First-principles data

NaInGa2I4 [P2/m] by r2SCAN+rVV10 => modulus of the indium nuclear quadrupole coupling e²Qq/h 9.05 MHz, highest NQR transition frequency for In 1.45 MHz
Cs2SrMnBr6 [P-3m1, No. 164] by HSE06 => calculated VBM–CBM gap 4.61 eV
GeHSe [Immm] by r2SCAN+rVV10 => electron effective mass 0.20 m0
BaSrTeS [R3m, No. 160] by r2SCAN+rVV10 => V/N 34.6 A^3/atom
CdGaCrO4 [Imma] by r2SCAN+U shifted to the HSE06 gap => real part of the refractive index for E ∥ a at 589 nm 2.04, index of refraction for b-polarized light (589 nm) 2.09, c-axis refractive index at 589 nm 2.06
La2Pt6ZnB [R-3m, No. 166] by r2SCAN => stiffness coefficient c11 244 GPa, stiffness coefficient c12 110 GPa, stiffness coefficient c13 115 GPa, stiffness coefficient c33 198 GPa, stiffness coefficient c44 50.7 GPa, stiffness coefficient c14 -18.0 GPa
Ag3Se2 [C2/m] by r2SCAN => mean net atomic charge of Ag from Bader analysis 0.35 e, mean net atomic charge of Se from Bader analysis -0.53 e
BaScPd [P4/nmm, No. 129] by r2SCAN => lightness (L*) 79, CIE a* 1, b* coordinate in CIELAB colour space 24, CIELAB chroma C* 24
Cs3HIF [P2_1/m, No. 11] by r2SCAN+rVV10 => convex hull distance ΔE_hull 38 meV atom⁻¹, cohesive energy 2.80 eV atom⁻¹, calculated density 4.02 g/cc, heat of formation with spin-orbit effects included -1.632 eV atom⁻¹
Ca3Mg2Zn7 [R-3m, No. 166] by r2SCAN => lightness (L*) 88, CIE a* -2, b* coordinate in CIELAB colour space 5, CIELAB chroma C* 6
La8SiBi3Te4 [R-3m, No. 166] by r2SCAN+rVV10 => N(EF) 0.44 per eV per atom
LiY5Se8 [F-43m, No. 216] by r2SCAN+rVV10 => E_f -2.06 eV atom⁻¹
La3GeS6 [Cmc2_1, No. 36] by r2SCAN+rVV10 => density-of-states mass of conduction electrons 2.6 m0, electron effective density of states (Nc) at room temperature 1e+20 per cm³, energy distance to the next-lowest conduction band with the same spin orientation 1.05 eV, mh* 4.2 m0, density-of-states mass md* for holes 6.9 m0, valence-band effective DOS at room temperature 4.5e+20 per cm³
ScTeSe [Cmcm, No. 63] by r2SCAN+rVV10 => worst-axis resistivity scaling figure of merit ρ0 × λ 150 ×10⁻¹⁶ Ω m²
TlBa4SbO8 [Cmmm, No. 65] by r2SCAN => nearest-neighbour Sb–O distance 1.98 angstrom, nearest-neighbour Tl–O distance 2.14 angstrom, nearest-neighbour Ba–O distance 2.55 angstrom
SrMnN2 [P21/c] by HSE06 => calculated VBM–CBM gap 1.08 eV
PdAgAu6 [P4/mmm] by r2SCAN => K0 151 GPa
Rb2Bi(IO3)5 [Aem2, No. 39] by r2SCAN => slope of Eg versus pressure -55.2 meV/GPa, calculated hydrostatic deformation potential of the gap (dE_g/dlnV) 1.52 eV, calculated volume deformation potential of the minimum direct band gap 1.92 eV, bulk modulus B 27.6 GPa
Mg2NiIr3Si4 [P-4m2, No. 115] by r2SCAN => plasma frequency 3.90 eV, root-mean-square Fermi velocity 4.77 ×10⁵ m/s, figure of merit ρ0λ 16.9 ×10⁻¹⁶ Ω m², lowest plasma frequency ωp 2.83 eV, ωp,max 4.34 eV, ρλ product along the best axis 13.6 ×10⁻¹⁶ Ω m²
K6PbF8 [R-3, No. 148] by r2SCAN => nearest-neighbour Pb–F distance 2.44 angstrom, nearest-neighbour K–F distance 2.63 angstrom
Ti2Zn2Ga [Cmmm] by r2SCAN => mean Bader basin volume V_Bader of Ti 12.1 Å3, mean Bader basin volume V_Bader of Zn 17.4 Å3, mean Bader basin volume V_Bader of Ga 18.6 Å3
Ca3Ni2In3 [C2/m] by r2SCAN => bare Drude plasma energy 4.30 eV, lowest principal unscreened plasma frequency 3.36 eV, lowest plasmon energy 11.52 eV, plasmonic figure of merit −ε′/ε″ at 633 nm 0.46, solar absorptance of an opaque sample 37 %, light transmittance τv of a 10 nm layer 35 %
BaMg2PtIn [I4mm] by r2SCAN => interband part of Im ε(ω) at a photon energy of 0.5 eV 84, interband part of Im ε(ω) at a photon energy of 0.75 eV 50, interband part of Im ε(ω) at a photon energy of 1 eV 28, interband part of Im ε(ω) at a photon energy of 1.25 eV 21, interband part of Im ε(ω) at a photon energy of 1.5 eV 19, interband part of Im ε(ω) at a photon energy of 2 eV 10
Ni12GaB5 [Immm, No. 71] by r2SCAN => volume-specific absorption cross-section σ_abs/V of a small sphere in H₂O (400–700 nm) 18 μm²/μm³, volume-specific absorption cross-section σ_abs/V of a small sphere in H₂O (700–1350 nm) 4.4 μm²/μm³